* PbY₅Te₄ [Immm]: r2SCAN+rVV10 shear modulus G 33.2 GPa, Young's modulus 85 GPa
* TaNb2B2 [P4/mbm]: DFT (r2SCAN) shear modulus G 186 GPa, Young's modulus 450 GPa
* V₅Al₂C₃ [R3̄m]: DFT (r2SCAN) shear modulus G 152 GPa, Young's modulus 364 GPa
* Si₂TeSe [Pm]: r2SCAN+rVV10 shear modulus G 15 GPa, Young's modulus 37 GPa